{"formula": "Sn7Zr10", "sg": "P-31m", "case": "In(Sn) (6-fold site), 1 in every 14 substituted", "xc": "MACE-MPA-0 (machine-learned potential)", "energy of substitution [eV]": 0.70}
{"formula": "Cd3ZnSe4", "sg": "P-43m", "case": "Sb substituting for Se, 1 in 16", "xc": "PET-OMat-S (machine-learned potential)", "energy of substitution [eV]": 1.99}